| compound | symmetry | system | functional | remark | quadrupole coupling eQVzz/h of ¹⁴N [MHz] | net spin on the atom (in its Voronoi cell) [electrons] |
|---|---|---|---|---|---|---|
| β-Si3N4 | P63/m | P on Si's site next to interstitial H, charge -1, spin 1/2, about C1 symmetry, nucleus: N with 2 Si at 1.65 to 1.66 Å, 2.51 Å from the atom with the most spin | r2SCAN on HSE06 geometries | this charge is never the stable one | -1.21 | 0.099 |